Simulation summary

Within unimolecular rate theory on CCSD(T)//PBE0-D3(BJ), gaseous CH3 (10 Pa in 100 Pa of N2) (remark: the same calculation in ωB97M-V missed its lab check on main-group rates) is found to have a log10 of the upper-bound overall first-order rate of one-step unimolecular decomposition in s⁻¹ at 100 °C of -52.5, a log10 of the upper-bound overall first-order rate of one-step unimolecular decomposition in s⁻¹ at 200 °C of -39.1, a log10 of the upper-bound overall first-order rate of one-step unimolecular decomposition in s⁻¹ at 300 °C of -30.3 and a log10 of the upper-bound overall first-order rate of one-step unimolecular decomposition in s⁻¹ at 400 °C of -24.2.
Within unimolecular rate theory on CCSD(T)//PBE0-D3(BJ), gaseous BCl3 (10 Pa in N<sub>2</sub> carrier gas at 100 Pa) (remark: the same calculation in ωB97M-V missed its lab check on main-group rates) is found to have a log10 of the upper-bound overall first-order rate of one-step unimolecular decomposition in s⁻¹ at 100 °C of -54.1, a log10 of the upper-bound overall first-order rate of one-step unimolecular decomposition in s⁻¹ at 200 °C of -40.0, a log10 of the upper-bound overall first-order rate of one-step unimolecular decomposition in s⁻¹ at 300 °C of -30.8 and a log10 of the upper-bound overall first-order rate of one-step unimolecular decomposition in s⁻¹ at 400 °C of -24.4.
Within unimolecular rate theory on ωB97M-V//PBE0-D3(BJ), gaseous Br2 (10 Pa in 100 Pa of N2) (remark: this method missed its lab check on main-group rates) is found to have a log10 of the upper-bound overall first-order rate of one-step unimolecular decomposition in s⁻¹ at 100 °C of -17.0, a log10 of the upper-bound overall first-order rate of one-step unimolecular decomposition in s⁻¹ at 200 °C of -12.0, a log10 of the upper-bound overall first-order rate of one-step unimolecular decomposition in s⁻¹ at 300 °C of -8.7, a log10 of the upper-bound overall first-order rate of one-step unimolecular decomposition in s⁻¹ at 400 °C of -6.5 and a T at which k<sub>uni</sub>,max = 0.01 s⁻¹ (upper bound, all one-step unimolecular decomposition channels) of 750 °C.
gaseous RuOF3 (10 Pa in N<sub>2</sub> carrier gas at 100 Pa) was studied in unimolecular rate theory on CCSD(T)//PBE0-D3(BJ) (remark: the same calculation in ωB97M-V missed its lab check on main-group rates; a ground state's spin is unsure), where its log10 of the upper-bound overall first-order rate of one-step unimolecular decomposition in s⁻¹ at 100 °C equals -22.5, its log10 of the upper-bound overall first-order rate of one-step unimolecular decomposition in s⁻¹ at 200 °C equals -14.8, its log10 of the upper-bound overall first-order rate of one-step unimolecular decomposition in s⁻¹ at 300 °C equals -9.9, its log10 of the upper-bound overall first-order rate of one-step unimolecular decomposition in s⁻¹ at 400 °C equals -6.6 and its T at which k<sub>uni</sub>,max = 0.01 s⁻¹ (upper bound, all one-step unimolecular decomposition channels) equals 625 °C.
Within unimolecular rate theory on CCSD(T)//PBE0-D3(BJ), gaseous NbCl3 (10 Pa in N<sub>2</sub> carrier gas at 100 Pa) (remark: the same calculation in ωB97M-V missed its lab check on main-group rates) is found to have a log10 of the upper-bound overall first-order rate of one-step unimolecular decomposition in s⁻¹ at 100 °C of -42.6, a log10 of the upper-bound overall first-order rate of one-step unimolecular decomposition in s⁻¹ at 200 °C of -30.9, a log10 of the upper-bound overall first-order rate of one-step unimolecular decomposition in s⁻¹ at 300 °C of -23.3 and a log10 of the upper-bound overall first-order rate of one-step unimolecular decomposition in s⁻¹ at 400 °C of -18.1.
gaseous N(CH3)3 (10 Pa in N<sub>2</sub> carrier gas at 100 Pa) was studied in unimolecular rate theory on ωB97M-V//PBE0-D3(BJ) (remark: this method missed its lab check on main-group rates), where its log10 of the upper-bound overall first-order rate of one-step unimolecular decomposition in s⁻¹ at 100 °C equals -26.0, its log10 of the upper-bound overall first-order rate of one-step unimolecular decomposition in s⁻¹ at 200 °C equals -16.3, its log10 of the upper-bound overall first-order rate of one-step unimolecular decomposition in s⁻¹ at 300 °C equals -10.1, its log10 of the upper-bound overall first-order rate of one-step unimolecular decomposition in s⁻¹ at 400 °C equals -5.7 and its T at which k<sub>uni</sub>,max = 0.01 s⁻¹ (upper bound, all one-step unimolecular decomposition channels) equals 525 °C.
gaseous HCN (10 Pa in N<sub>2</sub> carrier gas at 100 Pa) was studied in unimolecular rate theory on PBE0-D3(BJ) (remark: the same calculation in ωB97M-V missed its lab check on main-group rates), where its log10 of the upper-bound overall first-order rate of one-step unimolecular decomposition in s⁻¹ at 100 °C equals -63.5, its log10 of the upper-bound overall first-order rate of one-step unimolecular decomposition in s⁻¹ at 200 °C equals -47.9, its log10 of the upper-bound overall first-order rate of one-step unimolecular decomposition in s⁻¹ at 300 °C equals -37.8 and its log10 of the upper-bound overall first-order rate of one-step unimolecular decomposition in s⁻¹ at 400 °C equals -30.7.
Within unimolecular rate theory on r2SCAN-D4//PBE0-D3(BJ), gaseous CH3C(CH3)NH (10 Pa in N<sub>2</sub> carrier gas at 100 Pa) (remark: the same calculation in ωB97M-V missed its lab check on main-group rates; faster routes may be missing) is found to have a log10 of the upper-bound overall first-order rate of one-step unimolecular decomposition in s⁻¹ at 100 °C of -28.6, a log10 of the upper-bound overall first-order rate of one-step unimolecular decomposition in s⁻¹ at 200 °C of -18.6, a log10 of the upper-bound overall first-order rate of one-step unimolecular decomposition in s⁻¹ at 300 °C of -12.1, a log10 of the upper-bound overall first-order rate of one-step unimolecular decomposition in s⁻¹ at 400 °C of -7.5 and a T at which k<sub>uni</sub>,max = 0.01 s⁻¹ (upper bound, all one-step unimolecular decomposition channels) of 590 °C.
Within unimolecular rate theory on r2SCAN-D4//PBE0-D3(BJ), gaseous N2 (10 Pa in N<sub>2</sub> carrier gas at 100 Pa) (remark: the same calculation in ωB97M-V missed its lab check on main-group rates) is found to have a log10 of the upper-bound overall first-order rate of one-step unimolecular decomposition in s⁻¹ at 100 °C of -120.0, a log10 of the upper-bound overall first-order rate of one-step unimolecular decomposition in s⁻¹ at 200 °C of -93.3, a log10 of the upper-bound overall first-order rate of one-step unimolecular decomposition in s⁻¹ at 300 °C of -75.9 and a log10 of the upper-bound overall first-order rate of one-step unimolecular decomposition in s⁻¹ at 400 °C of -63.7.
Within unimolecular rate theory on ωB97M-V//PBE0-D3(BJ), gaseous IrF6 (10 Pa in N<sub>2</sub> carrier gas at 100 Pa) (remark: this method missed its lab check on main-group rates) is found to have a log10 of the upper-bound overall first-order rate of one-step unimolecular decomposition in s⁻¹ at 100 °C of -20.8, a log10 of the upper-bound overall first-order rate of one-step unimolecular decomposition in s⁻¹ at 200 °C of -12.5, a log10 of the upper-bound overall first-order rate of one-step unimolecular decomposition in s⁻¹ at 300 °C of -7.4, a log10 of the upper-bound overall first-order rate of one-step unimolecular decomposition in s⁻¹ at 400 °C of -4.0 and a T at which k<sub>uni</sub>,max = 0.01 s⁻¹ (upper bound, all one-step unimolecular decomposition channels) of 480 °C.
gaseous SiF4 (10 Pa in N<sub>2</sub> carrier gas at 100 Pa) was studied in unimolecular rate theory on CCSD(T)//PBE0-D3(BJ) (remark: the same calculation in ωB97M-V missed its lab check on main-group rates), where its log10 of the upper-bound overall first-order rate of one-step unimolecular decomposition in s⁻¹ at 100 °C equals -78.1, its log10 of the upper-bound overall first-order rate of one-step unimolecular decomposition in s⁻¹ at 200 °C equals -58.1, its log10 of the upper-bound overall first-order rate of one-step unimolecular decomposition in s⁻¹ at 300 °C equals -45.1 and its log10 of the upper-bound overall first-order rate of one-step unimolecular decomposition in s⁻¹ at 400 °C equals -36.1.
gaseous Mo(PhMe)2 (10 Pa in 100 Pa of N2) was studied in unimolecular rate theory on CCSD(T)//PBE0-D3(BJ) (remark: the same calculation in ωB97M-V missed its lab check on main-group rates), where its log10 of the upper-bound overall first-order rate of one-step unimolecular decomposition in s⁻¹ at 100 °C equals -32.1, its log10 of the upper-bound overall first-order rate of one-step unimolecular decomposition in s⁻¹ at 200 °C equals -21.0, its log10 of the upper-bound overall first-order rate of one-step unimolecular decomposition in s⁻¹ at 300 °C equals -13.7, its log10 of the upper-bound overall first-order rate of one-step unimolecular decomposition in s⁻¹ at 400 °C equals -8.7 and its T at which k<sub>uni</sub>,max = 0.01 s⁻¹ (upper bound, all one-step unimolecular decomposition channels) equals 605 °C.
Within unimolecular rate theory on PBE0-D3(BJ), gaseous CH3N(CH3)CHCHN(CH3)CH3 (10 Pa in N<sub>2</sub> carrier gas at 100 Pa) (remark: the same calculation in ωB97M-V missed its lab check on main-group rates; faster routes may be missing) is found to have a log10 of the upper-bound overall first-order rate of one-step unimolecular decomposition in s⁻¹ at 100 °C of -12.3, a log10 of the upper-bound overall first-order rate of one-step unimolecular decomposition in s⁻¹ at 200 °C of -5.5, a log10 of the upper-bound overall first-order rate of one-step unimolecular decomposition in s⁻¹ at 300 °C of -1.1, a log10 of the upper-bound overall first-order rate of one-step unimolecular decomposition in s⁻¹ at 400 °C of 2.0 and a T at which k<sub>uni</sub>,max = 0.01 s⁻¹ (upper bound, all one-step unimolecular decomposition channels) of 275 °C.
gaseous Hdmpd (10 Pa in 100 Pa of N2, Hdmpd: 2,4-dimethyl-1,3-pentadiene, dmpd: 2,4-dimethylpentadienyl) was studied in unimolecular rate theory on r2SCAN-D4//PBE0-D3(BJ) (remark: the same calculation in ωB97M-V missed its lab check on main-group rates; faster routes may be missing), where its log10 of the upper-bound overall first-order rate of one-step unimolecular decomposition in s⁻¹ at 100 °C equals -25.2, its log10 of the upper-bound overall first-order rate of one-step unimolecular decomposition in s⁻¹ at 200 °C equals -15.8, its log10 of the upper-bound overall first-order rate of one-step unimolecular decomposition in s⁻¹ at 300 °C equals -9.7, its log10 of the upper-bound overall first-order rate of one-step unimolecular decomposition in s⁻¹ at 400 °C equals -5.3 and its T at which k<sub>uni</sub>,max = 0.01 s⁻¹ (upper bound, all one-step unimolecular decomposition channels) equals 505 °C.
Within unimolecular rate theory on CCSD(T)//PBE0-D3(BJ), gaseous SiBrCl3 (10 Pa in N<sub>2</sub> carrier gas at 100 Pa) (remark: the same calculation in ωB97M-V missed its lab check on main-group rates) is found to have a log10 of the upper-bound overall first-order rate of one-step unimolecular decomposition in s⁻¹ at 100 °C of -36.5, a log10 of the upper-bound overall first-order rate of one-step unimolecular decomposition in s⁻¹ at 200 °C of -25.5, a log10 of the upper-bound overall first-order rate of one-step unimolecular decomposition in s⁻¹ at 300 °C of -18.5 and a log10 of the upper-bound overall first-order rate of one-step unimolecular decomposition in s⁻¹ at 400 °C of -13.7.
gaseous Al(hfac)(CH3)2 (10 Pa in 100 Pa of N2, hfac: hexafluoroacetylacetonate) was studied in unimolecular rate theory on ωB97M-V//PBE0-D3(BJ) (remark: this method missed its lab check on main-group rates; faster routes may be missing), where its log10 of the upper-bound overall first-order rate of one-step unimolecular decomposition in s⁻¹ at 100 °C equals -17.9, its log10 of the upper-bound overall first-order rate of one-step unimolecular decomposition in s⁻¹ at 200 °C equals -10.3, its log10 of the upper-bound overall first-order rate of one-step unimolecular decomposition in s⁻¹ at 300 °C equals -5.3, its log10 of the upper-bound overall first-order rate of one-step unimolecular decomposition in s⁻¹ at 400 °C equals -1.8 and its T at which k<sub>uni</sub>,max = 0.01 s⁻¹ (upper bound, all one-step unimolecular decomposition channels) equals 395 °C.